Calculated properties

Formula  Case  Theory  Interatomic distance of the newly created Al-Ge bond in the reaction product [angstrom]  Interatomic distance of the newly created C-Ge bond in the reaction product [angstrom]
unpassivated Ge(100) p(2×2) surface with buckled dimers  reaction AlMe3 → AlMe2* + Me* (dissociative adsorption), A = 1.28 nm² per surface cell  r2SCAN+rVV10  2.46  1.97